Computed values

[revTPSS] Si2As2O (Cmc21, No. 36): electron band mass = 0.37 mₑ